According to isotropic Eliashberg theory in r²SCAN, ScMoSi in Pnma has a superconducting critical temperature Tc from the isotropic Eliashberg equations of 0.0 K.

According to r2SCAN, Bi3Pt2Sb in P21 has a photon-energy span of the hyperbolic band of 0.00 eV, a chroma √(a*² + b*²) of 1, a CIE L* of 83, an a* of 0.00, a CIE b* of -1 and a minimum plasma energy over polarizations of 2.78 eV.